When the Nb-Mn-Rh compound Nb5MnRh4 in #123 is calculated with PBEsol, the heat of formation is -0.33 eV per atom.
When AsGa4Sb3 in #121 is calculated with optB88-vdW, the heat of formation is -0.18 eV per atom.
We ran r²SCAN on Al3SbO7 in R3m and found that its heat of formation is -2.58 eV per atom.
We ran PBEsol on Cl2Ni2O in #141 and found that its heat of formation is -0.66 eV per atom.
When MgMn2O6Si in #146 is calculated with r²SCAN (remark: not the ground state), the heat of formation is -2.53 eV per atom.
We ran r²SCAN on the U-Bi compound UBi2 in #62 and found that its heat of formation is -0.28 eV per atom. In experiments on UBi2 (P4/nmm), the formation enthalpy is -102.5 kJ/mol (298 K).
We ran PBEsol on zirconium niobium boride (Zr2NbB6) in #166 and found that its heat of formation is -1.00 eV per atom.
We ran r²SCAN on TiCr5In2 in P-4m2 and found that its heat of formation is 0.48 eV per atom.
When chromium palladium telluride (CrPd5Te) in #123 is calculated with MACE-MPA-0 (machine-learned potential), the heat of formation is -0.15 eV per atom.
We ran MS2 on the V-Fe compound V2Fe in #164 (remark: doubtful: it includes the strain energy of another functional's geometry) and found that its heat of formation is -0.18 eV per atom.
When lanthanum scandium gallium nitride (La2Sc3Ga2N7) in #107 is calculated with MS0 (remark: doubtful: it includes the strain energy of another functional's geometry), the heat of formation is -1.13 eV per atom.
We ran PBEsol on the Zr-Nb-Cu-Sn compound ZrNbCu2Sn4 in #8 and found that its heat of formation is -0.24 eV per atom.